First-principles data

compound & space group & system & theory & remark & result \\
\hline
alpha-dibismuth triselenide & - & substitutional Au impurity at the Bi site & HSE06 & spin-orbit coupling matters here, and is left out; less sure for a partly filled d or f shell; a charge may not be stable; this method missed its lab check & (2+/2-) thermodynamic transition level above the valence band edge 0.30 eV; (2+/2-) thermodynamic transition level below the conduction band edge 0.54 eV \\
carborundum & P6$_3$mc & Si-site Mg at the C core of the vacancy-type Frank partial dislocation, 4H polytype, b = 1/4[0001], line direction ⟨11-20⟩, fault plane (0001), lowest-energy core found, one defect every 12.3 Å along the line & HSE06 on r²SCAN geometries & the same calculation in r2SCAN missed its lab check in Si; the clean core has a lower form, which was corrected for; the core shifts or is rebuilt, so it depends on the defects' spacing & binding energy to the dislocation (positive = attractive) at a Fermi level 0.74 eV above the VBM 4.25 eV; binding energy to the dislocation (positive = attractive) at a Fermi level 2.27 eV above the VBM 1.90 eV \\
second intermediate in the aqueous oxidation of the Si-Si bond of SiH2(NH2)-SiH3 (a cluster model of silicon-rich nitride) by HO2⁻ & - & 3 further explicit waters, etchant at 1 mol/L, multistep oxidation; at this point: adduct & B3LYP-D4/C-PCM & - & Si(central)–Si(leaving) bond length 2.377 Å; d(Si–O) of the new bond 1.867 Å; ∠(new ligand–central atom–leaving group) 85 ° \\
additional F atom in a-Ru$_{72}$B$_{28}$ & - & one cell, deepest site, nearby atoms: Ru (2.16, 2.23, 2.31, 2.37, 2.58 Å), ZPE omitted & PBEsol on rescaled r²SCAN geometries & not checked against measurements; a most stable site has a host atom moved to another place, and a lower one may have been missed; a learned potential made the glass & ΔE$_{sol}$ per atom from F$_2$(g) at the lowest-energy site 0.08 eV \\
WS2 & - & recoiling W atom, 2H polytype, bonded to 6 S, 150-atom cell at 0 K, at r2SCAN+rVV10's lattice, kicked about 3° off [0001], 48° from pointing at a bonded neighbour, on a line that passes 0.2 Å from the S atom 4.7 Å ahead & r²SCAN molecular dynamics & not checked against measurements; not every stronger kick left damage & displacement threshold energy E$_d$ for creating a stable defect of any kind 15.0 eV; TDE for Frenkel pair production (PKA or any other atom) 15.0 eV \\
gaseous MoCl5(hmds) & - & name: (bis(trimethylsilyl)amido)pentachloromolybdenum & PBE0-D3(BJ)//ωB97X-D3(BJ) & not checked against measurements; an electronic state is unsure & VIE 9.17 eV \\
Si-terminated hexagonal MoSi$_2$(10$\bar{1}$1) surface with one Si atom 0.6 Å below it replaced by Ir & - & - & rev-vdW-DF2 & this method missed its lab check on pure metals & substitutional formation energy E$_{form}$ (Ir supplied by solid iridium, Si removed to solid silicon) 1.09 eV; energy change on moving the impurity to this site from an equivalent site 4.5 Å below the surface -0.66 eV \\
amorphous In-Ga oxide (In:Ga = 2:1) & - & In atom (bonded to 5 O and 1 H; to 7 O without the defect; 2.44 Å from the defect) at an O vacancy holding one H (charge +1; as H on metal; the missing O was bonded to 1 In and 2 Ga; nearest metals Ga at 1.9 Å, Ga at 2.5 Å, In at 2.6 Å, In at 2.9 Å and Ga at 3.6 Å) & HSE06 on r²SCAN geometries & such values missed their lab check, which had only other elements; a learned potential made the glass & ¹¹⁵In NQCC (C_Q) 264 MHz \\
calcium difluoride & Fm$\bar{3}$m & $\mathrm{Cr_{i}}$ migration, path: the lowest for long-range travel, charge +3 & HSE06 & the supercell may bias an open shell's anisotropy; not checked against measurements & lowest eigenvalue of the saddle-point elastic dipole tensor relative to the orientation-averaged ground state (positive for lattice expansion) -2.1 eV; intermediate principal component of the activation elastic dipole, saddle point minus orientation-averaged ground state (positive if it expands the crystal) 1.7 eV; max. principal value of the migration dipole tensor, transition state minus orientational average of the ground state (> 0 for expansion) 10.7 eV \\
reaction Ni(CH3C(CH2)CH3)Cl* → NiCl* + CH3C(CH2)CH3* on Al-terminated NiAl(100) & - & - & rev-vdW-DF2 & this method missed its lab check; a bond is so stretched that an adsorbate may be little more than its pieces; the barrier may be too low, as DFT didn't follow the whole path & reaction barrier measured from the adsorbed reactant 0.61 eV \\
α-titanium & P6$_3$/mmc & vacancy-mediated Pt diffusion on the Ti sublattice, path: the lowest for long-range travel within one plane & r2SCAN & a rival form or path lies close; the same calculation in PBEsol missed its lab check & lowest eigenvalue of the saddle-point elastic dipole tensor relative to the orientation-averaged ground state (positive for lattice expansion) -2.8 eV; intermediate principal component of the activation elastic dipole, saddle point minus orientation-averaged ground state (positive if it expands the crystal) -2.1 eV; max. principal value of the migration dipole tensor, transition state minus orientational average of the ground state (> 0 for expansion) 4.8 eV \\
S-doped SiGe (F-43m, 6.25% of Si sites substituted, 1.5×10²¹ cm⁻³) & - & chemically ordered alloy, ordered neutral dopants, lattice constants fixed at pristine r2SCAN values, dopant site symmetry -43m, SOC neglected & HSE06 on r²SCAN geometries & not checked against measurements; another form is close in energy, and other methods may prefer it; its carriers are neither clearly free nor bound & computed average position of the impurity-derived gap band with respect to the valence band top 0.91 eV; computed E$_{min}$ − E$_{VBM}$ for the impurity band in the gap 0.44 eV; computed high-energy edge of the impurity band in the forbidden gap, measured from the top of the valence band 1.21 eV; fractional occupation of the impurity band in the band gap 100 %; percentage sulfur character of the dopant-induced band in the gap 11 %; degree of localisation of the in-gap impurity band on the atoms neighbouring S 38 % \\